Calculated properties

Calculations on FeNi(11-20) surface (No. 187) (d_slab = 7.4 Å) with DFT (PBEsol) yield a DOS within ~0.2 eV of EF of 1.037 states/eV per atom, a spin polarization near the Fermi level of -73.59 % and a maximum spin magnetic moment on a single atom of 2.916 μB.

Calculations on rocksalt tin telluride(110) surface (No. 225) (d_slab = 9.0 Å) with DFT-LDA yield an ionization energy of 4.72 eV.

Calculations on the (100) surface of W2MoSi6 (C2/m) (5.9 Å film) with rev-vdW-DF2 (remark: doubtful: it includes the strain energy of another functional's geometry) yield a surface energy per unit area of 2.65 J/m^2.

With DFT (PBEsol), we obtain for a vanadium-on-Nb substitution (site 1 of 2) in ordered Ta0.25Nb0.75Se2 (No. 10) (1 out of 6) a DOS within ~0.4 eV of EF of 0.646 states/eV per atom, a spin polarization near the Fermi level of 4.37 %, a net μ_spin per cell of 1.713 μB and a maximum spin magnetic moment on a single atom of 1.147 μB.